DFT results

LaCuSe2 (P21/c, #14) by r2SCAN+rVV10 -> volumetric mass density 6.51 g/cm³, E_compound − E_competing phases -13 meV per atom, cohesive energy 4.98 eV per atom [observed: density 6.65 g/cm³ (monoclinic, X-ray)]